First-principles data

[r2SCAN meta-GGA] rhombohedral Tm2Zn17 (R-3m, no. 166), (12-32) slab: E_surf = 1.28 J/m2
[r2SCAN meta-GGA] VSb6O12 (R-3): shear modulus of elasticity = 13 GPa, modulus of elasticity = 33 GPa
[r2SCAN meta-GGA] tetragonal Ba2AlGe2 (P42/mmc, no. 131): magnetic moment = 0.00 μB per atom
[r2SCAN meta-GGA] monoclinic Cu2CdGeSeS3 (Cm, no. 8): magnetic moment = 0.00 μB per atom
[perturbation theory (r2SCAN)] orthorhombic YMoB4 (Pbam, no. 55): electronic dielectric constant supplied to AMSET = 30.1
[r2SCAN meta-GGA] PbSb2O6-type SrSb2O6 (P-31m): D_calc = 5.42 g/cc, decomposition energy ΔE_d (compound minus competing phases) = -104 meV atom⁻¹, cohesive energy per atom = 4.74 eV/atom
[r2SCAN meta-GGA] rhombohedral Pt3Cd2In2 (R-3m, no. 166): bulk modulus B_0 = 129 GPa
[DFT (PBEsol)] Sc4O (Cmce): shear modulus of elasticity = 39 GPa, modulus of elasticity = 100 GPa
[r2SCAN, from the elastic constants] triclinic CaGeO3 (P-1, no. 2): polycrystalline longitudinal sound velocity = 5.55 km/s, polycrystalline transverse sound velocity = 3.01 km/s, Θ_D (elastic) = 416 K [expt.: longitudinal speed of sound 6.01 km/s (wollastonite), transverse speed of sound 3.31 km/s (wollastonite)]
[r2SCAN meta-GGA] trigonal Ba4Nb2O9 (P-3c1, no. 165): formation energy from the elements = -3.07 eV/atom
[r2SCANh, of the electrons alone, at long wavelengths] Ca2ScTaO6 (P21/c): Δn = 0.016, real part of the refractive index = 2.022
[Boltzmann equation in r2SCAN+rVV10] Rb2HgSnSe4 (I-42m): relative coherence contribution to the lattice thermal conductivity at 300 K (BTE, r2SCAN) = 12.10 %, anisotropy factor κ_lat(max)/κ_lat(min) at T = 300 K from the BTE with the r2SCAN meta-GGA = 1.97, smallest principal value of the lattice thermal conductivity tensor at 300 K from the Boltzmann transport equation with r²SCAN = 0.57 W m⁻¹ K⁻¹, mean relative spectral width of the phonon modes at 300 K from Boltzmann transport theory at the r²SCAN level = 5.10 %, mean κ_lat at T = 300 K obtained by solving the phonon Boltzmann equation with r2SCAN force constants = 0.76 W m⁻¹ K⁻¹